Calculated properties

D03 Fe3Ge, Ca incorporated on the Fe sublattice (CaFe) (next to 4 Fe and 4 Ge), 1/24 substitution
functional: PBEsol
density of states within about 0.4 eV of the Fermi energy: 0.901 states/eV per atom
electron spin polarization in an energy window around E_F: -8.53 %
net spin magnetization integrated over the cell: 40.51 μB
largest atomic spin magnetic moment: 2.519 μB

hafnium tantalum vanadium carbide (HfTaVC2) in R3m, (11-20) surface plane, d_slab = 6.2 Å
functional: HSE06
electron work function: 3.30 eV